First-principles data

* C3N (space group Cmmm): rVV10 (remark: doubtful: the cell isn't fully relaxed) calculated gap between the highest occupied and lowest unoccupied levels 0.017 eV
* Ga4NAs2Sb (space group I-4), O at the N position, site fraction 1/4: optPBE-vdW (remark: doubtful: it includes the strain energy of another functional's geometry) substitution energy -1.96 eV